Simulation summary

formula & symmetry & system & functional & result & measured \\
\hline
Fe2CoCuN & P4/mmm & - & HISS & max. atomic spin moment m_s 2.715 Bohr magnetons & - \\
Ta2MoMn & P4/mmm & point defect Zr_Ta, 1/16 substitution & r2SCAN & D(E) averaged from about 0.4 eV below to about 0.4 eV above E_F 0.632 states/eV per atom & - \\
RbNaHg2Br6 & R-3 & Ag substituting for Hg, 1 in 8 & PBEsol+D3(BJ) & total spin magnetic moment of the cell 0.998 Bohr magnetons; max. atomic spin moment m_s 0.273 Bohr magnetons & - \\
zinc selenide & P4/nmm & - & r²SCAN+rVV10 & elastic stiffness coefficient c44 17.41 GPa; Poisson's ratio (Voigt–Reuss–Hill average) 0.220 & ZnSe (F-43m): Poisson's ratio = 0.28 (polycrystal, CVD) \\